According to RPBE at r2SCAN's lattice, a N–Y defect pair (N_O–Y_Zr) in HfZrO4 [Pc] (polar orthorhombic phase, Hf and Zr in alternate (001) planes, charge 0, at a 3-fold site of O, C1 symmetry, local vibrational mode: the only one) (remark: its lab check passed, but had no case like this; may lie within the host's longitudinal optical band) has a harmonic wavenumber of 793 cm-1. At the BEEF-vdW on rev-vdW-DF2 geometries level, an ordered monolayer of the carboxylic acid C12H22O2 (R-COOH → RCOO* + ½ H2, R = undec-10-enyl) on (100) face of bare copper (5.26 molecules per nm², 2 per cell) (remark: this kind of calculation missed its lab check; such changes were mostly too negative) shows a change in work function on coating of -0.38 eV. At the RPBE//rev-vdW-DF2 level, IrCl on Al/Ir-terminated IrAl(110) with 4.9 preadsorbed I atoms/nm² (1.02 nm² cell) (remark: the same calculation in rev-vdW-DF2 missed its lab check on clean surfaces) shows a formation energy (against Ir(s), HCl(g) and H2(g)) of 0.59 eV and a change in adsorption energy from the clean surface (positive if weaker) of 0.38 eV. At the HSE06 level, interstitial Ni in alpha-Al2O3 [R-3c] (charge -1, spin 1/2, about C1 symmetry, nucleus: Al with 6 O at 1.91 to 2.01 Å and 1 Ni at 2.22 Å, 2.22 Å from the atom with the most spin) (remark: this charge is never the stable one) shows a quadrupole coupling eQVzz/h of ²⁷Al of -6.58 MHz, a field-gradient asymmetry η of 0.22, a net spin on the atom (in its Voronoi cell) of 0.050 electrons, a net s spin on the atom (in its PAW sphere) of 0.017 electrons, a net p spin on the atom (in its PAW sphere) of 0.013 electrons and a net d spin on the atom (in its PAW sphere) of 0.006 electrons. According to harmonic transition-state theory on rev-vdW-DF2, the reaction Ru(C2H5)Cp(CO)2* → Ru(C2H5)(CO)2* + (Cp)* on Ru(10-15) precovered with 8.9 CO per nm² (1.69 nm² cell) (remark: this method missed its lab check on clean surfaces' barriers; the barrier may be far too high, as the path may not begin at the reactant's lowest pose; any barrier to entering the layer is left out; DFT didn't follow the whole path; may be too fast, as any rise to the separated fragments isn't counted) has a log10 of the reaction probability per collision from the gas (300 °C, if the layer doesn't block it) of 0.0. At the LAK on r2SCAN geometries level, an O atom (bonded to 2 In and 1 Ga; 3.02 Å from the defect) at interstitial H (charge -1; as H on metal; nearest metals Ga at 1.7 Å, In at 2.1 Å, Zn at 3.5 Å, Ga at 3.6 Å and Ga at 3.8 Å) in amorphous multicomponent oxide with In, Ga and Zn cations in a mole ratio of 1:2:1 (remark: such values missed their lab check; a learned potential made the glass; usually not the lowest form at this charge; includes a lasting rearrangement of the glass) shows a quadrupole coupling C_Q of ¹⁷O of 4.54 MHz. At the r²SCAN level, TiAl [P4/mmm] (L10 structure, in tension along [110], other stresses relaxed) (remark: past the first instability in r2SCAN) shows a transverse strain (along [001], at 7.5% tensile strain) of -3.7 %, a transverse strain (along [001], at 10% tensile strain) of -5.2 %, a transverse strain (along [001], at 12.5% tensile strain) of -6.8 %, a transverse strain (along [001], at 13.9% tensile strain) of -7.8 %, a transverse strain (along [001], at 15% tensile strain) of -8.5 % and a transverse strain (along [001], at 15.6% tensile strain) of -9.0 %. At the harmonic transition-state theory on rev-vdW-DF2 level, Zr(CH3CH(CH2)CH3)F3* -> ZrF3* + CH3CH(CH2)CH3* on D023-ZrAl3(110), Al terminated (remark: this method missed its lab check on barriers) shows a log10 of the forward rate constant in s⁻¹ (200 °C) of 0.4, a log10 of the forward rate constant in s⁻¹ (300 °C) of 2.6, a log10 of the forward rate constant in s⁻¹ (400 °C) of 4.2 and a log10 of the backward rate constant in s⁻¹ (300 °C, per site at unit coverages) of 5.6. According to r2SCAN+rVV10, the band of the N-H stretch of NH bonded to Hf and Si (one mode per cell) at the reacting site after the step N-H* + N-Hf(NH2)3* → (N)2Hf(NH2)2* + NH3 (earlier: HfCl4 binds at N-H and loses Cl as HCl, then NH3 replaces the grafted group's Cl with NH2, releasing HCl (three times)) on β-Si3N4(0001) with NH2 and NH coverages of 6.0 and 6.0 nm⁻² (1.5 nm² cell) (remark: not checked against measurements; the product may have lower forms) has an infrared intensity (per cell, field normal to the surface) of 0.0 km/mol. According to r2SCAN+rVV10, the reaction Ga-O + CH3OH → Ga-OCH3 + H-O of one molecule with one Ga-O bond in non-crystalline InGaZnO4 (lowest found in a search over such bonds) (remark: this method missed its lab check on reaction energies; a learned potential made the glass; the search is unsure in glasses with a metal) has a reaction energy (from the free gas and the empty glass, negative if favourable) of -0.08 eV. According to DD-r2SCAN, a Mg–N defect pair (Mg_Si–N_O) in α-quartz SiO2 (in its lowest form at each charge) (remark: not checked against measurements) has a relaxation volume (charge 0) of -13.1 Å³. According to HSE06, a Cl-for-P substitution (Cl_P) in zinc blende InP (neutral, Cl relaxed off the site, like an interstitial beside a vacancy) (remark: rough, as an atom is too loosely held to be harmonic) has an on-site force constant of Cl (softest direction) of 0.5 eV/Å², an on-site force constant of Cl (intermediate direction) of 3.1 eV/Å² and an on-site force constant of Cl (stiffest direction) of 7.0 eV/Å². At the ωB97X-D3(BJ) level, the reactant-side complex (gas-phase insertion, MoBr4 + SiCl2 → Mo(SiBrCl2)Br3) (triplet) shows an entropy at 298 K and 1 bar relative to the separated reactants of -156.4 J/(mol K), a Mo-Cl distance (additional bond between the two reactants) of 2.56 Å, a Mo-Cl Mayer bond order (additional bond between the two reactants) of 0.50, a total Hirshfeld charge on the first reactant's atoms of 0.05 e and a net spin population on the first reactant's atoms of 1.95. According to LAK on r2SCAN geometries, an O atom (bonded to 4 In at 2.15 to 2.34 Å) in amorphous multicomponent oxide with In, Ga and Zn cations in a mole ratio of 3:1:1 (defect-free, quenched sample 6) (remark: such values missed their lab check; a learned potential made the glass) has a quadrupole coupling C_Q of ¹⁷O of 3.43 MHz. At the binary-encounter-Bethe (BEB) theory on G0W0 levels//ωB97X-D3(BJ) level, gaseous AlMePh (name: methyl(phenyl)aluminium) (remark: not checked against measurements) shows a total electron-impact ionization cross section at 50 eV of 20.7 Å², a total electron-impact ionization cross section at 70 eV of 21.2 Å², a total electron-impact ionization cross section at 100 eV of 20.2 Å², a total electron-impact ionization cross section at 200 eV of 15.5 Å², a total electron-impact ionization cross section at 500 eV of 8.89 Å² and a total electron-impact ionization cross section at 1000 eV of 5.34 Å². According to PBEsol, Pca2₁ HfO2 with Ba on 3.12% and Ta on 6.25% of the cation sites (stress-free, one quasi-random Hf29Ta2BaO64 cell, uniform polarization reversal with the polar and spacer layers swapping roles) (remark: the same calculation in r2SCAN+rVV10 missed its lab check; real films switch at far lower fields) has an intrinsic coercive field from the path's steepest slope (forward) of 13.4 MV/cm and an intrinsic coercive field from the path's steepest slope (backward) of 11.5 MV/cm.